First-principles data

PBEsol on HSE06 geometries run on germanium (Ge), Cu_{Ge} center, at the measured lattice, charge -1, spin 1, about C3v symmetry, nucleus: Ge with 4 Ge at 2.44 to 2.45 Å, 3.96 Å from the atom with the most spin, mean of 3 alike (remark: the ground state is unsure; probably depends on the cell's size; sensitive to the k-mesh; the isotropic part lacks core polarization) finished: isotropic ⁷³Ge hyperfine coupling a = -2.06 MHz, axial ⁷³Ge hyperfine coupling b (A∥ = a + 2b) = -0.49 MHz
r²SCAN on HSE06 geometries run on alpha-quartz germanium oxide in P3_121, v_{Ge}–v_{O} center, charge +1, spin 1/2, about C1 symmetry, nucleus: Ge with 4 O at 1.74 to 1.75 Å, 4.42 Å from the atom with the most spin (remark: the isotropic part lacks core polarization) finished: isotropic ⁷³Ge hyperfine coupling a = 1.22 MHz, axial ⁷³Ge hyperfine coupling b (A∥ = a + 2b) = -0.02 MHz